At the PBEsol level, a (101̄0) surface slab of Sr₂LaAg₆ (~14 Å thick ({11-20} of the parent hexagonal lattice), outermost Ag replaced by Cu) (remark: doubtful) shows a density of states within about 0.2 eV of the Fermi level of 0.486 states/eV per atom.